Within SevenNet-l3i5 (machine-learned potential), InAg₄ (P6̄m2) (ε_biax = +3.6% in the (0001) plane) is found to have an energy relative to the unstrained cell of 11.49 meV/atom and a mean in-plane stress, positive in tension of 2.402 GPa.
OsNa₂O₄ (P6̄2m) (ε_biax = -1.2% in the (0001) plane) was studied in MACE-MPA-0 (machine-learned potential), where its energy relative to the unstrained cell equals 1.377 meV/atom and its mean in-plane stress, positive in tension equals -1.504 GPa.
Within PBE, wurtzite GaAs (+2% biaxial (101̄0) strain at constant perpendicular cell length) is found to have an energy relative to the unstrained cell of 8.396 meV/atom and a mean in-plane stress, positive in tension of 2.730 GPa.
wurtzite ZnS (P6₃mc) (-3% [112̄0] uniaxial strain) was studied in LDA, where its energy relative to the unstrained cell equals 5.247 meV/atom and its uniaxial stress, positive in tension equals -2.951 GPa.
Within LDA, rock-salt AgCl (Fm-3m) (-0.75% uniaxial strain along [110]) is found to have an energy relative to the unstrained cell of 0.049 meV/atom and a uniaxial stress, positive in tension of -0.081 GPa.
Ni₇IrSi₈ (Cm) (ε_biax = +1% in the (001) plane) was studied in PET-OMat-S (machine-learned potential), where its energy relative to the unstrained cell equals 2.113 meV/atom and its mean in-plane stress, positive in tension equals 2.627 GPa.
Within PET-OMat-S+D3(BJ) (machine-learned potential), trigonal Te (ε_biax = -0.75% in the (0001) plane) is found to have an energy relative to the unstrained cell of 0.078 meV/atom and a mean in-plane stress, positive in tension of -0.054 GPa.
Within r2SCAN+D3(BJ), ordered Hf₀.₅Zr₀.₂₅Ti₀.₂₅Se₂ (P3̄m1) (ε_biax = +2.4% in the (0001) plane) is found to have an energy relative to the unstrained cell of 11.81 meV/atom and a mean in-plane stress, positive in tension of 3.180 GPa.
Within PET-OMat-S (machine-learned potential), PbGeTi₂O₆ (I4mm) (ε_biax = -3% in the (001) plane) is found to have an energy relative to the unstrained cell of 14.82 meV/atom and a mean in-plane stress, positive in tension of -5.762 GPa.
KBiRu2O6 (Imm2) (-1.5% uniaxial strain along [001]) was studied in PBEsol (remark: doubtful), where its energy relative to the unstrained cell equals 1.367 meV/atom and its uniaxial stress, positive in tension equals -2.206 GPa.
SnMn₃N (R3̄m) (ε_biax = +2.4% in the (0001) plane) was studied in MACE-MPA-0 (machine-learned potential) (remark: doubtful), where its energy relative to the unstrained cell equals 8.062 meV/atom and its mean in-plane stress, positive in tension equals 4.232 GPa.
ordered Hf₀.₅Zr₀.₅GeO₄ (P2) (ε_biax = -1% in the (100) plane) was studied in r2SCAN, where its energy relative to the unstrained cell equals 1.946 meV/atom and its mean in-plane stress, positive in tension equals -2.341 GPa.
Within GFN1-xTB (tight binding), ordered Sn₀.₂₅Si₀.₂₅Ge₀.₅ (I4̄2d) (ε_biax = +1.5% in the (001) plane) is found to have an energy relative to the unstrained cell of 3.401 meV/atom and a mean in-plane stress, positive in tension of 1.416 GPa.
ordered Ga₀.₄Al₀.₆P₀.₆As₀.₄ (R3m) (ε_biax = -1.5% in the (0001) plane) was studied in PET-OMat-S (machine-learned potential), where its energy relative to the unstrained cell equals 5.309 meV/atom and its mean in-plane stress, positive in tension equals -2.640 GPa.
21R-SiC (ε_biax = +2.4% in the (0001) plane) was studied in EDIP (force field), where its energy relative to the unstrained cell equals 18.32 meV/atom and its mean in-plane stress, positive in tension equals 11.45 GPa.
Within PET-OMAD-S (machine-learned potential), HfNa₃F₈ (Cmcm) (ε_biax = -4.5% in the (010) plane) is found to have an energy relative to the unstrained cell of 16.08 meV/atom and a mean in-plane stress, positive in tension of -4.038 GPa.
Within PET-OMat-S (machine-learned potential), GaIn₂S₃ (Immm) (ε_biax = +1.5% in the (001) plane) is found to have an energy relative to the unstrained cell of 2.538 meV/atom and a mean in-plane stress, positive in tension of 1.203 GPa.
Within PET-OMat-S (machine-learned potential), ordered Hf₁.₅Zr₁.₅N₂ (Cm) (+2% [001] uniaxial strain) is found to have an energy relative to the unstrained cell of 4.941 meV/atom and a uniaxial stress, positive in tension of 5.487 GPa.
ordered Ge₀.₂₅Si₀.₇₅O₂ (C2/m) (+1% [001] uniaxial strain) was studied in rigid-ion Morse (force field), where its energy relative to the unstrained cell equals 0.941 meV/atom and its uniaxial stress, positive in tension equals 3.455 GPa.
AlFe₂B₂ MAB phase (+1.6% biaxial (001) strain at constant perpendicular cell length) was studied in PBE (remark: doubtful), where its energy relative to the unstrained cell equals 7.540 meV/atom.
Within PBE, In2GaAlP2As2 (Pm) (+2.4% biaxial strain in the (010) plane) is found to have an energy relative to the unstrained cell of 11.16 meV/atom and a mean in-plane stress, positive in tension of 2.961 GPa.
Within PBE, Ti₂LaKO₆ (Amm2) (-1% [001] uniaxial strain) is found to have an energy relative to the unstrained cell of 0.750 meV/atom and a uniaxial stress, positive in tension of -1.759 GPa.
MoWO6 (P4mm) (-2.4% biaxial strain in the (001) plane) was studied in SevenNet-0 (machine-learned potential), where its energy relative to the unstrained cell equals 21.03 meV/atom and its mean in-plane stress, positive in tension equals -9.133 GPa.
Within PBEsol, Nb2W2As3P5 (Cm) (-2% uniaxial strain along [010]) is found to have an energy relative to the unstrained cell of 5.069 meV/atom and a uniaxial stress, positive in tension of -5.127 GPa.